Computed values

## bare W(110) versus amorphous Si3N4 with 4.3 NH2 and 4.3 NH per nm², initial uptake of HfCl4 after the inhibitor HCOOH (100 Pa; a full layer wherever it stays), precursor at 10 Pa
transition-state theory on rev-vdW-DF2//r2SCAN+rVV10 (no better than guessing on published processes) results
remark: this method missed its lab check on sticking probabilities; first steps on ideal surfaces, not a film's selectivity; one patch of a glass that a learned potential made; the limits are for a further step that takes 1 s or no time; the slab has a lower form; this approach missed its lab check on selectivity; uptake on Si3N4 may be too high; uptake on W(110) may be too high
log10 uptake-rate ratio, W(110) over Si3N4, at 150 °C (lower bound): -9.2
orders of magnitude by which uptake on W(110) is faster than on Si3N4 at 150 °C, upper limit: 8.1